Calculated properties

At the transition-state theory on RPBE//r²SCAN+rVV10 level, the reaction SiH4(g) + H* → SiH3* + H2(g) (exchange with a surface group; the molecule's H atom bonds to the surface group's H atom, and the rest of the molecule stays on the surface) at a surface Al atom on H-terminated AlN(0001) (θ(H) = 3/4, in-plane cell area 1.00 nm²) (remark: not checked against measurements) shows a log₁₀ of the rate of crossing the barrier from the gas, per free site, in s⁻¹, at p = 1 Torr and T = 1100 °C of 0.1, a log₁₀ of the rate of crossing the barrier from the gas, per free site, in s⁻¹, at p = 1 Torr and T = 1350 °C of 0.7 and a log₁₀ of the rate of crossing the barrier from the gas, per free site, in s⁻¹, at p = 1 Torr and T = 1600 °C of 1.1. According to harmonic transition-state theory on optB88-vdW//rev-vdW-DF2, the elementary step CH3C(C)CH2* + * → CH3C(C)CH* + H* on RuAl(100) with Al termination (remark: the same calculation in rev-vdW-DF2 missed its lab check on barriers) has a log10 of the forward rate coefficient in s⁻¹ at 200 °C of 0.4, a log10 of the forward rate coefficient in s⁻¹ at 300 °C of 2.6, a log10 of the forward rate coefficient in s⁻¹ at 400 °C of 4.2 and a log10 of the reverse rate constant in s⁻¹ at 300 °C, per site at unit coverages of 4.4.